DFT results

* YLuScAlO6 (R3): MACE-MPA-0 (machine-learned potential) formation energy -3.49 eV atom⁻¹
* IrPdNi6Si8 (Pm): PBEsol formation energy -0.60 eV atom⁻¹
* Tl2MgZnH6 (Fm-3m): PET-OMat-S (machine-learned potential) formation energy 0.16 eV atom⁻¹
* LuYO2F2 (R3m): SevenNet-0 (machine-learned potential) formation energy -3.89 eV atom⁻¹
* Mn3Co3Ga2 (R-3m): PBE (remark: doubtful) formation energy -0.12 eV atom⁻¹
* ordered Ta0.5Nb0.5C (P-6): PET-OMAD-S (machine-learned potential) formation energy -0.16 eV atom⁻¹
* AlTaO4 (I4_1md): LDA (remark: doubtful: it includes the strain energy of another functional's geometry) formation energy -3.35 eV atom⁻¹
* GaVGe2 (P3m1): PBE formation energy 0.27 eV atom⁻¹
* GaAlO3 (I4/mcm): SCAN formation energy -2.28 eV atom⁻¹
* Cs2CuAlI6 (P4/mmm): PET-OMAD-S (machine-learned potential) formation energy -0.97 eV atom⁻¹
* AuAg2PdIn (R3m): r²SCAN+rVV10 (remark: doubtful: it includes the strain energy of another functional's geometry) formation energy -0.09 eV atom⁻¹
* ordered In0.5Ga1.5O3 (Cm): vdW-DF2 formation energy -1.74 eV atom⁻¹
* In6GaBN8 (P-42m): LDA (remark: doubtful: it includes the strain energy of another functional's geometry) formation energy -0.45 eV atom⁻¹
* ordered Sn0.5Si0.5C (P-4m2): PBE formation energy 0.45 eV atom⁻¹
* CuAsSe2 (P-4m2): PBEsol formation energy 0.00 eV atom⁻¹; vs measured: CuAsSe2 (phase not stated): formation enthalpy = -0.191 eV/atom (298 K, EMF)
* Cd5HgS5Se (P31m): PBEsol formation energy -0.56 eV atom⁻¹
* ordered NiGe0.25Si0.75 (P2_1/m): SevenNet-0 (machine-learned potential) formation energy -0.45 eV atom⁻¹
* ordered Hf0.6Ti0.4N (Immm): PBE formation energy -1.71 eV atom⁻¹
* CdPbSn (Fmmm): PBE (remark: doubtful: it includes the strain energy of another functional's geometry) formation energy 0.06 eV atom⁻¹
* LiAlTe2 (R-3m): PET-OMat-S (machine-learned potential) formation energy -0.61 eV atom⁻¹
* AlVC2 (P3m1): PBE (remark: doubtful: it includes the strain energy of another functional's geometry) formation energy 0.15 eV atom⁻¹
* Sr2ScCrO5 (Ima2): PBE+U formation energy -3.07 eV atom⁻¹
* Ba2NaOsO6 (Fm-3m): PBEsol (remark: doubtful) formation energy -2.08 eV atom⁻¹
* ordered Co2Si0.25Ge0.75 (P-6m2): optB88-vdW (remark: doubtful: it includes the strain energy of another functional's geometry) formation energy -0.08 eV atom⁻¹
* IrCu (P-6m2): r²SCAN (remark: doubtful: it includes the strain energy of another functional's geometry) formation energy 0.12 eV atom⁻¹
* CrVO4-type PVO4 (Cmcm): WC (remark: not the ground state; doubtful: it includes the strain energy of another functional's geometry) formation energy -2.26 eV atom⁻¹
* Sb2GaAs3 (P3m1): r²SCAN (remark: doubtful: it includes the strain energy of another functional's geometry) formation energy 0.02 eV atom⁻¹
* Fe4TiMnO8 (Imm2): PBE+U formation energy -2.06 eV atom⁻¹
* Ag3Cu3Sn2 (Pmm2): PBEsol formation energy 0.03 eV atom⁻¹
* Ni2CoSn (Fm-3m): PBEsol formation energy -0.03 eV atom⁻¹
* ordered InSe0.5S0.5 (P-6m2): PET-OMAD-S+D3(BJ) (machine-learned potential) formation energy -0.50 eV atom⁻¹
* Zr2CN (Pnma): r²SCAN formation energy -1.39 eV atom⁻¹